Crystal; Case; Method; Result
rock salt Al0.75Sc0.25N with P on 4.17% of the anion sites; stress-free, Al36Sc12P2N46 SQS supercell, one configuration; r²SCAN+rVV10; "mean Bader charge of Al 2.52 e; mean Bader charge of Sc 1.90 e; mean Bader charge of N -2.36 e; mean Bader charge of P -2.38 e"
AlN, layered hexagonal, buckling suppressed by constraint, cation-site dopants In (16.7%) and Gd (16.7%); stress-free, Al32In8Gd8N48 SQS supercell, one configuration; r²SCAN+rVV10; "mean Bader charge of Al 2.50 e; mean Bader charge of In 1.57 e; mean Bader charge of Gd 1.87 e; mean Bader charge of N -2.24 e"
AlN, layered hexagonal, buckling suppressed by constraint, cation-site dopants Ga (16.7%) and La (16.7%); stress-free, Al32Ga8La8N48 SQS supercell, one configuration; r²SCAN+rVV10; "mean Bader charge of Al 2.50 e; mean Bader charge of Ga 1.61 e; mean Bader charge of La 1.79 e; mean Bader charge of N -2.23 e"